Calculated properties

| Compound | System | Method | Wavenumber of the lowest-lying optical phonon at the Brillouin zone centre (negative if imaginary) [cm⁻¹] |
|---|---|---|---|
| L12 Ir$_{3}$Nb | +3% uniaxial strain along [111], other dimensions held | r²SCAN | 111.9 |